Computed values

| compound | space group | case | method | remark | result |
|---|---|---|---|---|---|
| LaGdCuTiO6 | P-1, No. 2 | - | r2SCAN+U | - | V/N 12.0 Å^3/atom |
| Mn3Co4Ge6 | Cmm2, No. 35 | - | r²SCAN | - | largest site-resolved magnetic moment 3.99 μ_B; spontaneous magnetization 0.70 T; modulus of the electron spin polarization P(EF) 16 %; energy change from FM to the most stable non-FM ordering 8 meV per magnetic atom |
| SrZnOTe | R3m, No. 160 | carriers: holes | PBEsol, with the gap widened to HSE06's | - | ion-clamped dielectric constant (Eg increased to the HSE06 value) 5.4; static dielectric constant with the band gap corrected to the HSE06 value 11.1 |
| AlIr5V6O24 | C2/m, No. 12 | - | r2SCAN+U | - | bandgap calculated with spin–orbit coupling (SOC) 0.96 eV |
| Au3ScO6 | P-1, No. 2 | temperature: 300 | r²SCAN | - | maximum directional lattice thermal conductivity at 300 K from the Boltzmann transport equation with r2SCAN 15.44 W/(m·K); isotope-pure κph at T = 300 K, averaged over directions (BTE, r2SCAN) 10.34 W/(m·K); Γ_4ph/Γ_total of heat-carrying phonons at 300 K (r2SCAN, BTE) 10.5 %; phonon mean-free-path at a normalised accumulated thermal conductivity of 0.5 at 300 K (Peierls–Boltzmann equation, r²SCAN) 37.8 nm; phononic thermal conductivity κph parallel to the crystallographic a axis at 300 K from the BTE at the r2SCAN level 8.28 W/(m·K); lattice thermal conductivity along the b axis at 300 K (BTE, r2SCAN) 11.90 W/(m·K) |
| Li2CuBi | F-43m | - | r²SCAN | - | mass per unit volume 6.99 g cm⁻³; decomposition energy ΔEd (compound minus competing phases) 96 meV per atom; cohesive energy Ec 2.66 eV per atom |
| Ag2Ni3Mn3FePt(AsO4)2(PO4)4 | C2, No. 5 | temperature: 300 | r2SCAN+U | - | 4-phonon to total scattering rate ratio τ_4ph⁻¹/τ_tot⁻¹ for heat-carrying modes (phonon BTE, r2SCAN+U, 300 K) 16.7 %; phonon mean free path at 50% cumulative lattice thermal conductivity at 300 K (BTE, r2SCAN+U) 6.8 nm |
| Mg2CdZnTe4 | Cm, No. 8 | bands: hse06, direction: fastest, kelvin: 300, field: 100, length: 50 | ensemble Monte Carlo (on r2SCAN's valleys corrected by HSE06) | - | maximum of the electron velocity–field curve 1.62 10⁷ cm/s; applied field needed to bring electrons to 90% of their highest drift velocity 21 kV/cm; threshold field Eth for peak electron velocity 29 kV/cm; (v_peak − vd(2E_peak))/v_peak for electrons 28 %; electron drift velocity vd at E = 100 kV/cm 0.84 10⁷ cm/s; mean electron energy ⟨E⟩ (F = 100 kV/cm) 0.866 eV |
| CuI | C2/m | (20-1) surface | r2SCAN+rVV10 | - | γ_surf 0.14 J m-2 |
| Al4SiCN4 | Cmc2_1, No. 36 | - | MPB, on r2SCAN with the gap of HSE06 | - | shortest anomalous-dispersion wavelength λ_min of a waveguide 553 nm |
| Sr3LuBi3 | P213 | temperature: 300, mass of: Lu, mass: 138.9 | Boltzmann equation in r2SCAN+rVV10, with Lu's mass set to 138.9 | - | directionally averaged κL at 300 K from the r2SCAN phonon BTE with one element's mass altered 0.65 W/(m·K); lattice thermal conductivity along the most conductive direction at 300 K (BTE, r2SCAN, atomic mass of one element changed) 0.65 W/(m·K); κ_lat along the lowest-conductivity axis (T = 300 K, BTE, r²SCAN, mass of one atomic species changed) 0.65 W/(m·K); lattice thermal conductivity anisotropy κ_max/κ_min at 300 K with one element's mass changed (BTE, r2SCAN) 1.00; orientationally averaged lattice thermal conductivity κl at 300 K with monoisotopic elements and mass substitution on one species (Peierls–Boltzmann equation, r2SCAN) 0.65 W/(m·K); mean relative phonon linewidth at 300 K (BTE, r2SCAN, one element's mass changed) 2.01 % |
| LiBe2AlSe4 | I-4, No. 82 | - | r²SCAN | - | net magnetic moment μ 0.00 μB per atom |
| Sr2HgTaO6 | P-1, No. 2 | (-112) slab | r2SCAN+D3 | - | vacuum work function 5.52 eV |
| RbKNi4Co2O12 | C2/m, No. 12 | temperature: 300 | r2SCAN+U | - | largest principal value of the r2SCAN+U BTE lattice thermal conductivity tensor at 300 K 59.72 W/(m·K); κl,avg (300 K, isotopically pure, BTE, r²SCAN+U) 40.37 W/(m·K); 4-phonon to total scattering rate ratio τ_4ph⁻¹/τ_tot⁻¹ for heat-carrying modes (phonon BTE, r2SCAN+U, 300 K) 7.4 %; phonon mean free path at 50% cumulative lattice thermal conductivity at 300 K (BTE, r2SCAN+U) 43.4 nm; r2SCAN+U phonon thermal conductivity in the a direction at 300 K from Boltzmann transport theory 59.72 W/(m·K); b-axis lattice thermal conductivity κl at T = 300 K from Boltzmann transport theory at the r²SCAN+U level 51.38 W/(m·K) |
| AlCr2Nb3O12 | P2/c, No. 13 | - | PBEsol+U | - | ε(0) 24.5 |
| NiBeAl3 | Cmcm | spin-orbit: if heavy | r²SCAN | - | r2SCAN electron-phonon resistivity at 300 K in the lowest-resistivity direction, including any SOC correction 8.12 μΩ-cm; r2SCAN electrical resistivity anisotropy ratio (max/min, including any SOC correction) 1.71; electron-phonon resistivity at 77 K in the Ziman approximation 0.87 μΩ-cm; (1/ρ)(dρ/dT) of the phonon-limited resistivity at 300 K in r2SCAN with any SOC correction 0.424 % per K; Drude relaxation time at 300 K (r2SCAN, with any spin-orbit correction) 17.5 fs; plasma frequency ωp (r²SCAN, with any spin-orbit correction) 5.29 eV |
| Zn2SiO4 | I-42d, No. 122 | - | derived from first-order quasi-harmonic phonons in HSE06 (with r2SCAN's k-mesh correction) | - | thermoelastic relaxation strength at 300 K (HSE06) 1.04 parts per thousand |
| Pd3S8 | R-3 | - | r²SCAN | - | ΔEf -0.23 eV per atom |
| LaV2B6 | Immm | - | r²SCAN | - | net magnetic moment μ 0.00 μB per atom |
| HgZn3BeSe5 | P1, No. 1 | - | a fit to the RPA's screening (on r2SCAN's bands) | - | range-separation parameter 1.22 Å⁻¹ |
| RbCdAsTe3 | Pmn2_1, No. 31 | - | r²SCAN | - | ΔEf -0.53 eV per atom |
| CuMg(SO4)2 | P2_1/c, No. 14 | - | r2SCAN+U | - | phonon mean free path at 50% cumulative lattice thermal conductivity at 300 K (BTE, r2SCAN+U) 20.4 nm; 4-phonon to total scattering rate ratio τ_4ph⁻¹/τ_tot⁻¹ for heat-carrying modes (phonon BTE, r2SCAN+U, 300 K) 16.8 % |
| OsB4 | P4_2/nmc, No. 137 | - | HSE06 | - | net magnetic moment μ 0.00 μB per atom |
| MgCdZn2Sb4 | P2_1, No. 4 | temperature: 300, mass of: Cd, mass: 65.4 | Boltzmann equation in r2SCAN, with Cd's mass set to 65.4 | - | directionally averaged κL at 300 K from the r2SCAN phonon BTE with one element's mass altered 1.86 W/(m·K); lattice thermal conductivity along the most conductive direction at 300 K (BTE, r2SCAN, atomic mass of one element changed) 1.95 W/(m·K); κ_lat along the lowest-conductivity axis (T = 300 K, BTE, r²SCAN, mass of one atomic species changed) 1.71 W/(m·K); lattice thermal conductivity anisotropy κ_max/κ_min at 300 K with one element's mass changed (BTE, r2SCAN) 1.14; orientationally averaged lattice thermal conductivity κl at 300 K with monoisotopic elements and mass substitution on one species (Peierls–Boltzmann equation, r2SCAN) 1.86 W/(m·K); mean relative phonon linewidth at 300 K (BTE, r2SCAN, one element's mass changed) 3.38 % |
| CsRbIr2Ta2O12 | Imm2 | - | r²SCAN | - | shear modulus μ 76 GPa; E 189 GPa |
| ScNbB4 | P6/mmm, No. 191 | spin-orbit: if heavy | r²SCAN | - | electrical resistivity of a square nanowire 8 nm wide at 300 K (r2SCAN, with any SOC correction) 23.8 μΩ-cm |
| KVS2 | R-3m, No. 166 | - | r²SCAN | the magnetic order is undecided | net magnetic moment μ 0.50 μB per atom |
| CdSbP | P41 | temperature: 300 | Boltzmann equation in PET-MAD, on a structure that the potential relaxed and DFT didn't | - | directionally averaged lattice contribution to the thermal conductivity at 300 K (MLFF + BTE) 1.85 W/(m·K); MLIP-BTE lattice thermal conductivity κL in the best-conducting direction at 300 K 1.89 W/(m·K); smallest principal value of the MLIP-based BTE lattice thermal conductivity tensor at 300 K 1.83 W/(m·K); lattice thermal conductivity anisotropy ratio κ_max/κ_min at 300 K (BTE, machine-learned potential) 1.03; direction-averaged LTC in the isotopically pure limit at 300 K (MLP-based phonon BTE) 1.86 W/(m·K); mean relative phonon linewidth at 300 K (BTE, machine-learning potential) 1.68 % |
| Ca2MgTe3 | P-3m1 | - | r2SCAN+rVV10 | - | net magnetic moment μ 0.00 μB per atom |
| LaBi2Te4I | R3m, No. 160 | - | HSE06 with spin-orbit coupling | - | fraction of the CBM spin texture along a single axis (HSE06) 50 %; CBM spin splitting (HSE06) 317 meV; HSE06+SOC band gap 0.19 eV; HSE06 share of the spin texture along one axis near the VBM 50 %; VBM spin splitting (HSE06) 186 meV; HSE06 k-linear spin-splitting coefficient at the VBM 2.19 eV Å |
| BiCdSiS4 | P4/nnc, No. 126 | - | r2SCAN, of the electrons alone, at long wavelengths | - | n_max − n_min 0.119; n 2.439 |
| CsCoMn2O6 | C2/m, No. 12 | - | r2SCAN+U | the magnetic order is undecided | net magnetic moment μ 0.60 μB per atom |